formula & space group & case & method & remark & maximum zone-center phonon frequency (no LO-TO splitting) [cm^-1] \\
\hline
Y2Sc2AlN5 & Immm & - & PET-OMAD-S (machine-learned potential) & without LO-TO splitting & 683 \\
HfGeO$_{4}$ & I4$_{1}$/amd & - & DFT-r2SCAN & without LO-TO splitting & 924 \\
AuGaSe$_{2}$ & P4$_{2}$/m & -1% equibiaxial strain in (110) & DFT-r2SCAN & without LO-TO splitting & 286 \\
TaWCo4 & Cmmm & - & DFT-r2SCAN & doubtful: it relaxed to a cell whose proportions differ from the given one's by over 8%; without LO-TO splitting & 251 \\
V2AlC & R-3m & - & PET-OMAD-S (machine-learned potential) & without LO-TO splitting & 721 \\
cubic CaSiF6 & Fm-3m, #225 & - & DFT-PBEsol & without LO-TO splitting & 698 \\
VTaGe4 & C2/m & at 10 GPa & DFT-r2SCAN & without LO-TO splitting & 281 \\
Pb$_{3}$SnS$_{4}$ & R$\bar{3}$m & lattice fixed to that of Pb$_{3}$SnSe$_{4}$ & DFT-r2SCAN & without LO-TO splitting & 211 \\